First-principles data

ScAlO3 (110) grown on SrSi6N8 (100) | r2SCAN+rVV10 | interfacial work of separation 3.22 J m-2 | shortest distance across the interface 1.66 Å | interface dipole (ID) -0.478 eV
Ni2MnTe3 [P2_1/m] | r2SCAN | ΔEf -0.29 eV atom⁻¹
BaB2O4 (11-20) grown on Sb2Te3 (0001) | r2SCAN+rVV10 | interfacial work of separation 0.337 J m-2 | shortest distance across the interface 2.60 Å | interface dipole (ID) -0.733 eV
TiN (100) on KHoS2 (10-14) | r2SCAN+rVV10 with HSE06 band edges (remark: this method failed a lab check: a barrier's change between two metals on one substrate; 4f levels left out) | electron Schottky barrier 0.494 eV | hole Schottky barrier 2.69 eV
Fm-3m Pd(110) on Pbcn MgTe2O5(010) | r2SCAN+rVV10 with HSE06 band edges (remark: this method failed a lab check: a barrier's change between two metals on one substrate) | electron Schottky barrier 1.72 eV | hole Schottky barrier 1.56 eV
Na (111) grown on Ti2GaN (0001) | r2SCAN+rVV10 | interfacial work of separation 1.44 J m-2 | shortest distance across the interface 2.96 Å | V_CPD -2.18 eV
Hf2ZnN [Cmcm] | r2SCAN | work of adhesion to MgO(001) (r2SCAN) 1.13 J m-2
TaB (111) on Y2MoO6 (100) | r2SCAN+rVV10 with HSE06 band edges (remark: this method failed a lab check: a barrier's change between two metals on one substrate) | electron Schottky barrier 0.367 eV | hole Schottky barrier 2.96 eV
MgI2 (0001)/BaMoO4 (112) | r2SCAN+rVV10 with HSE06 band edges | valence band offset (MgI2 relative to BaMoO4) 1.26 eV | conduction band offset (MgI2 relative to BaMoO4) -0.130 eV
I41md TaP(001) on I-42d CaGeN2(110) | r2SCAN+rVV10 | shortest distance across the interface 1.95 Å | interface dipole (ID) 1.82 eV
P63/mmc Tm(0001) on P3121 Te(10-10) | r2SCAN+rVV10 (remark: this method failed a lab check: work of separation) | interfacial work of separation 2.88 J m-2
AlWO4 (20-1) grown on InP (110) | r2SCAN+rVV10 | interfacial work of separation 0.552 J m-2 | shortest distance across the interface 1.65 Å | interface dipole (ID) 0.757 eV